DFT results

Ru3RhPt2 (space group P3m1), (11-20) surface, 8.1 Å film
functional: HSE03
electron work function: 4.81 eV